Simulation summary

Task: estimate the DFT-r2SCAN result for the Cl_i defect in RuMgLa2O6 in R-3 (remark: may include the filling of a band).
Answer: interstitial chlorine binding energy -3.26 eV

Q: What does DFT-r2SCAN give for the Cl_i defect in Al5Ni2Ho in Immm (remark: 4f moments left out)?
A: The interstitial chlorine binding energy is -0.55 eV, the relaxation volume of one Cl interstitial is 22.0 Å3 and the change in total magnetic moment of the cell on adding one Cl atom is 0.00 Bohr magnetons.

Q: What does DFT-r2SCAN give for the Cl_i defect in Zn3Au2Ba in C2/m?
A: The interstitial chlorine binding energy is 1.99 eV, the relaxation volume of one Cl interstitial is 31.0 Å3 and the change in total magnetic moment of the cell on adding one Cl atom is 0.00 Bohr magnetons.

Q: What does DFT-r2SCAN give for the Cl_i defect in Mo3In2O12 in Pbcn?
A: The interstitial chlorine binding energy is -0.93 eV, the relaxation volume of one Cl interstitial is 6.8 Å3 and the change in total magnetic moment of the cell on adding one Cl atom is 1 Bohr magnetons.

Task: estimate the DFT-r2SCAN result for interstitial Cl in Nb4N5 in I4/m.
Answer: interstitial chlorine binding energy -4.53 eV, relaxation volume of one Cl interstitial 9.0 Å3 and change in total magnetic moment of the cell on adding one Cl atom 0.00 Bohr magnetons

Task: estimate the DFT-r2SCAN result for the Cl_i defect in Ni4B3 in C2/c (remark: with the framework broken).
Answer: interstitial chlorine binding energy -5.13 eV

Task: estimate the DFT-r2SCAN result for interstitial Cl in Rh17S15 in Pm-3m.
Answer: interstitial chlorine binding energy -0.76 eV, relaxation volume of one Cl interstitial 15.7 Å3 and change in total magnetic moment of the cell on adding one Cl atom 0.00 Bohr magnetons

Q: What does DFT-r2SCAN give for the Cl_i defect in TiHf2N3 in I4/mmm (remark: with the framework broken)?
A: The interstitial chlorine binding energy is -5.94 eV.

Task: estimate the DFT-r2SCAN result for interstitial Cl in rock-salt InAs in Fm-3m (remark: with one As atom pushed out of its site, with the framework broken).
Answer: interstitial chlorine binding energy 1.47 eV

Q: What does DFT-r2SCAN give for the Cl_i defect in ordered Hf0.5Ti1.5N in Amm2?
A: The interstitial chlorine binding energy is -1.18 eV, the relaxation volume of one Cl interstitial is 11.2 Å3 and the change in total magnetic moment of the cell on adding one Cl atom is 0.00 Bohr magnetons.

Q: What does r²SCAN+rVV10 give for interstitial Cl in Pr3Th5As8 in R-3m (remark: sensitive to the k-mesh)?
A: The interstitial chlorine binding energy is 0.04 eV.

Task: estimate the DFT-r2SCAN result for the Cl_i defect in GaZnBa2 in P21/m.
Answer: interstitial chlorine binding energy 3.05 eV, relaxation volume of one Cl interstitial 26.8 Å3 and change in total magnetic moment of the cell on adding one Cl atom -1.74 Bohr magnetons